Calculated properties

## Au$_6$RhTi$_2$ (C2/m, #12)
DFT (r2SCAN) results
V/N: 16.6 Å³ per atom

## In$_2$ZnBa$_8$ (C2/m, #12)
DFT (r2SCAN) results
E$_f$: -0.28 eV atom⁻¹